DFT results

formula & space group & case & functional & migration barrier for interstitial H along the easiest path, by HSE06 [eV] \\
\hline
inverse spinel dizinc stannate & No. 74 & - & a search for hops corrected in HSE06 (with a learned potential, which alone relaxed some or all structures) & 0.214 \\
orthorhombic gadolinium scandium oxide & No. 62 & ion: H, by: interstitial, directions: 1 & a search for hops corrected in HSE06 (with a learned potential, which alone relaxed some or all structures) & 0.501 \\